When interstitial oxygen diffusion in TiSi (Pnma) is calculated with r2SCAN (remark: not checked against measurements), the diffusion barrier along [010] without ZPE correction is 0.67 eV and the Em along [010] (with ZPE) is 0.65 eV.
When interstitial helium diffusion in NiSi (Pnma) (via a kick-out step in which He replaces a lattice Si atom) is calculated with r2SCAN (remark: not checked against measurements), the diffusion barrier along [010] without ZPE correction is 0.85 eV and the Em along [010] (with ZPE) is 0.80 eV.
When interstitial carbon diffusion in Ni2Si (Pnma) is calculated with RPBE on rescaled r2SCAN geometries (remark: not checked against measurements), the diffusion barrier along [010] without ZPE correction is 0.83 eV and the diffusion barrier along [010] with r2SCAN zero-point correction is 0.79 eV.
When O migration by the interstitial mechanism in RhSi (Pnma) is calculated with r2SCAN (remark: not checked against measurements), the diffusion barrier along [010] without ZPE correction is 0.12 eV and the Em along [010] (with ZPE) is 0.09 eV.